Within PBEsol, a (11-20)-oriented film of ZnKP (about 8 Å thick) is found to have an a-axis lattice constant of 6.997 Å, a b of 10.03 Å, a ⟨dNN⟩ of 2.541 Å and a thickness excluding van der Waals radii of 6.763 Å.

Zinc-site cadmium in wurtzstannite SnZnCu₂S₄ (1 in 4) was studied in r²SCAN, where its a-axis lattice constant equals 7.667 Å, its b equals 6.644 Å, its c-axis lattice parameter equals 6.337 Å, its average distance from the dopant site to its 4 nearest neighbors equals 2.525 Å and its atomic volume change ΔΩ/Ω0 equals 1.748 %.

La5Ga4Al (space group P4/mmm) was studied in r²SCAN, where its a-axis lattice constant equals 3.769 Å and its c-axis lattice parameter equals 19.00 Å.

Within r2SCAN+rVV10, germanium-site chlorine in Ge₂As₂Te₅ (space group P-3m1) (1 in 8) is found to have an a-axis lattice constant of 4.111 Å, a c-axis lattice parameter of 16.75 Å, an average distance from the dopant site to its 6 nearest neighbors of 3.102 Å and an atomic volume change ΔΩ/Ω0 of -0.914 %.

Antimony-site germanium in ordered AlAs₀.₅Sb₀.₅ (space group C2/m) (1 in 18) was studied in PBEsol, where its a-axis lattice constant equals 6.486 Å, its b equals 3.801 Å, its c-axis lattice parameter equals 6.975 Å, its average distance from the dopant site to its 6 nearest neighbors equals 2.724 Å and its atomic volume change ΔΩ/Ω0 equals -0.575 %.

Within PBEsol, aluminum-site zinc in AlFe₅ (space group P4/mmm) (1 in 4) is found to have an a-axis lattice constant of 2.821 Å, a c-axis lattice parameter of 8.397 Å, an average distance from the dopant site to its 14 nearest neighbors of 2.636 Å and an atomic volume change ΔΩ/Ω0 of 0.527 %.

Indium-site cadmium (site 1 of 2) in In₂LaCsI₆ (space group R3) (25% Cd) was studied in r²SCAN, where its a-axis lattice constant equals 8.678 Å, its c-axis lattice parameter equals 22.75 Å, its average distance from the dopant site to its 6 nearest neighbors equals 3.305 Å and its atomic volume change ΔΩ/Ω0 equals -4.197 %.

Within r²SCAN, Sn₂V₄Nb₃ (space group P-3m1) is found to have an a-axis lattice constant of 4.523 Å and a c-axis lattice parameter of 8.342 Å.

Zirconium-site hafnium in Ni₂ZrSi₂ (space group I4/mmm) (1 in 5) was studied in r²SCAN, where its a-axis lattice constant equals 3.745 Å, its c-axis lattice parameter equals 9.636 Å, its average distance from the dopant site to its 16 nearest neighbors equals 2.968 Å and its atomic volume change ΔΩ/Ω0 equals -0.318 %.

Within r²SCAN, La₄SbSe₂S (space group Imma) is found to have an a-axis lattice constant of 8.714 Å, a b of 8.762 Å, a c-axis lattice parameter of 12.36 Å, a mass per unit volume of 6.105 g/cm³, a ⟨dNN⟩ of 3.058 Å and a minimum interatomic distance of 3.025 Å.

Within PBEsol, Co₅Hf (space group F-43m) is found to have an a-axis lattice constant of 6.603 Å.

La2PtAuZn4 (space group Amm2) was studied in r²SCAN, where its a-axis lattice constant equals 7.058 Å, its b equals 4.544 Å and its c-axis lattice parameter equals 10.06 Å.

Within r2SCAN+D3(BJ), Rh₂BaF₁₂ (space group P-1) is found to have an a-axis lattice constant of 4.872 Å, a b of 4.933 Å and a c-axis lattice parameter of 8.817 Å.

Within r²SCAN, yttrium-site scandium in hexagonal YSi₂ (1 in 8) is found to have an a-axis lattice constant of 4.069 Å, a c-axis lattice parameter of 3.948 Å, an average distance from the dopant site to its 12 nearest neighbors of 3.036 Å and an atomic volume change ΔΩ/Ω0 of -1.367 %.

Within r²SCAN, Ni₅Pd₇Co₂ (space group P3m1) is found to have an a-axis lattice constant of 2.675 Å and a c-axis lattice parameter of 29.55 Å.

Within r²SCAN, Ni₄Co (space group I4/m) is found to have an a-axis lattice constant of 5.494 Å, a c-axis lattice parameter of 3.495 Å, a mass per unit volume of 9.248 g/cm³, a ⟨dNN⟩ of 2.445 Å and a mean Co–neighbor distance (12 nearest neighbors) of 2.458 Å.

Ta₂ScYO₈ (space group C2) was studied in r²SCAN, where its a-axis lattice constant equals 6.876 Å, its b equals 10.78 Å, its c-axis lattice parameter equals 5.006 Å, its mass per unit volume equals 7.389 g/cm³, its ⟨dNN⟩ equals 1.956 Å and its mean Y–neighbor distance (8 nearest neighbors) equals 2.338 Å.

Cu₂NiTi (space group P2₁/m) was studied in r²SCAN, where its a-axis lattice constant equals 5.099 Å, its b equals 3.770 Å, its c-axis lattice parameter equals 5.547 Å, its mass per unit volume equals 7.842 g/cm³, its ⟨dNN⟩ equals 2.462 Å and its β (conventional cell) equals 111.9 deg.

Within r²SCAN, Au substituting for Ir in ZrIr2Cu (space group P4/mmm) (6.25% Au) is found to have an a-axis lattice constant of 4.012 Å, a c-axis lattice parameter of 3.759 Å, an average distance from the dopant site to its 12 nearest neighbors of 2.812 Å and an atomic volume change ΔΩ/Ω0 of 0.649 %.

Within r²SCAN, RhAl2 (space group P-62m) is found to have an a-axis lattice constant of 7.110 Å, a c-axis lattice parameter of 2.931 Å, a mass per unit volume of 6.090 g/cm³, a ⟨dNN⟩ of 2.570 Å and a minimum interatomic distance of 2.508 Å.

Within r²SCAN, iron-site nickel in L21 Co₂FeGe (25% Ni) is found to have an a-axis lattice constant of 5.690 Å, an average distance from the dopant site to its 8 nearest neighbors of 2.458 Å and an atomic volume change ΔΩ/Ω0 of -0.663 %.

Within r²SCAN, silicon-site rhenium in beta-WSi₂ (1 in 18) is found to have an a-axis lattice constant of 4.633 Å, a c-axis lattice parameter of 6.563 Å, an average distance from the dopant site to its 10 nearest neighbors of 2.634 Å and an atomic volume change ΔΩ/Ω0 of 1.685 %.

Al₂ZnPtY (space group I4mm) was studied in r²SCAN, where its a-axis lattice constant equals 4.108 Å, its c-axis lattice parameter equals 10.93 Å, its mass per unit volume equals 7.263 g/cm³, its ⟨dNN⟩ equals 2.611 Å and its minimum interatomic distance equals 2.486 Å.

Vanadium-site tin in VSr₂N₃ (space group C2/c) (1 in 4) was studied in r²SCAN, where its a-axis lattice constant equals 5.752 Å, its b equals 11.13 Å, its c-axis lattice parameter equals 12.39 Å, its average distance from the dopant site to its 4 nearest neighbors equals 2.046 Å and its atomic volume change ΔΩ/Ω0 equals 2.970 %.

Zn substituting for W in WO3 (space group P-421m) (1 in 8) was studied in r²SCAN, where its a-axis lattice constant equals 7.604 Å, its c-axis lattice parameter equals 3.896 Å, its average distance from the dopant site to its 6 nearest neighbors equals 2.004 Å and its atomic volume change ΔΩ/Ω0 equals 0.973 %.

Within r2SCAN+rVV10, FeAs₂O (space group Pmc2₁) is found to have an a-axis lattice constant of 3.502 Å, a b of 7.402 Å and a c-axis lattice parameter of 5.888 Å.

Rhodium-site tantalum in CsCl-type InRh (space group Pm-3m) (3.12% Ta) was studied in r²SCAN, where its a-axis lattice constant equals 3.210 Å, its average distance from the dopant site to its 8 nearest neighbors equals 2.832 Å and its atomic volume change ΔΩ/Ω0 equals 0.569 %.

Within PBEsol, a (101)-oriented film of RbIF (about 8 Å thick (on the ordered crystal's own axes)) is found to have an a-axis lattice constant of 4.155 Å, a b of 21.04 Å, a ⟨dNN⟩ of 2.566 Å and a thickness excluding van der Waals radii of 6.005 Å.

Within PBEsol, a (010)-oriented film of ZnNi₂Sc₂ (about 8 Å thick (on the ordered crystal's own axes)) is found to have an a-axis lattice constant of 4.056 Å, a b of 7.404 Å, a ⟨dNN⟩ of 2.407 Å and a thickness excluding van der Waals radii of 7.039 Å.

Within r²SCAN, Ni₅PtSe₈ (space group I-4m2) is found to have an a-axis lattice constant of 7.096 Å and a c-axis lattice parameter of 10.04 Å.

Carbon-site nitrogen (site 1 of 4) in TiTa₆C₇ (space group R-3m) (14.3% N) was studied in r²SCAN, where its a-axis lattice constant equals 3.139 Å, its c-axis lattice parameter equals 53.78 Å, its average distance from the dopant site to its 6 nearest neighbors equals 2.255 Å and its atomic volume change ΔΩ/Ω0 equals -0.504 %.

Within r²SCAN, Cu₂Ti (space group P6₃/mmc) is found to have an a-axis lattice constant of 4.850 Å, a c-axis lattice parameter of 7.914 Å, a mass per unit volume of 7.208 g/cm³, a ⟨dNN⟩ of 2.539 Å and a minimum interatomic distance of 2.391 Å.